Computed values

Compound; Space group; System; Functional; Result
TiSi; Cmmm; (100) surface, 5.4 Å film; r2SCAN+rVV10; work function 4.01 eV
PdAu; -; slab cut parallel to the (001) plane, about 12 Å thick ({111} on the underlying cubic axes), with Ni for the outermost Pd; PBEsol; "density of states within about 0.2 eV of the Fermi level 1.128 states/eV per atom; spin polarisation near the Fermi level -62.62 %; largest spin moment on one atom 0.666 μB"
FeCo₃; Pm3̄m, #221; -; LDA; "density of states within about 0.2 eV of the Fermi level 1.102 states/eV per atom; mean Fermi velocity 3.016 10⁵ m/s; spin polarisation near the Fermi level -66.62 %; largest spin moment on one atom 2.542 μB"
Zr₄N₄Cl₃Br; -; neutral vacancy on the chlorine sublattice (VCl) (site 1 of 2) in a sheet, 36-atom cell; r2SCAN; electron affinity 4.46 eV